rock salt MgO, interstitial Cu, defect charge +2, spin magnetic moment 1 μ_B
functional: PBEsol
remark: its small supercell probably lowers the symmetry; rough, as an atom is too loosely held to be harmonic; sensitive to a small gap between the defect's levels
on-site force constant of Cu along the softest direction: 11.0 eV/Å²
Cu self-force constant in the principal direction of intermediate stiffness: 15.8 eV/Å²
on-site IFC of Cu (stiffest axis): 31.8 eV/Å²